{"compound": "Al(CH₃)₃Cl/Ru(0001)", "method": "r²SCAN+rVV10//rev-vdW-DF2", "remark": "the same calculation in rev-vdW-DF2 missed its lab check; a bond is so stretched that an adsorbate may be little more than its pieces; some starts fell apart, so it may be short-lived", "formation energy relative to Al(s), CH₄(g), HCl(g) and H₂(g) [eV]": -2.28}
{"compound": "MoO(acac)2(OH) adsorbed on Mo(110)", "system": "acac: acetylacetonate", "method": "optB88-vdW//rev-vdW-DF2", "remark": "the same calculation in rev-vdW-DF2 missed its lab check; some starts fell apart, so it may be short-lived", "formation energy relative to Mo(s), CH₄(g), H₂O(g) and H₂(g) [eV]": 3.45}
{"compound": "Ir(CH₂CHCH₂)₂/Ir(211)", "method": "optB88-vdW//rev-vdW-DF2", "remark": "the same calculation in rev-vdW-DF2 missed its lab check", "reaction energy of formation from solid iridium, gaseous CH₄ and gaseous H₂ [eV]": 3.05}
{"compound": "BH₂/Rh(111) with 1.3 acac nm⁻² preadsorbed", "system": "1.57 nm² cell, acac: acetylacetonate", "method": "RPBE//rev-vdW-DF2", "remark": "the same calculation in rev-vdW-DF2 missed its lab check on clean surfaces; a bond is so stretched that an adsorbate may be little more than its pieces", "formation energy ΔE_f with respect to gaseous BH₃ and H₂ [eV]": -1.79}
{"compound": "fluorine substituting for oxygen in amorphous InGaZnO₄", "system": "at an O site originally bonded to Ga at 1.81 Å, Zn at 2.00 Å, In at 2.10 Å, Fermi level at the conduction band minimum, against ½F2 and ½O2", "method": "DD-PBE0", "remark": "a learned potential made the glass; not checked against measurements; one site in one model", "formation energy in charge state +1 [eV]": -0.45}
{"compound": "interstitial F in amorphous In-Zn oxide (In:Zn = 1:1)", "system": "at a site where it rests at charge -1 as a fluoride ion, with F bonded to Zn at 2.06 Å, In at 2.40 Å, In at 2.46 Å, Fermi level at the conduction band minimum, against ½F2", "method": "HSE06 (relaxed in HSE06)", "remark": "a learned potential made the glass; not checked against measurements; one site in one model", "formation energy in charge state -1 [eV]": -2.80}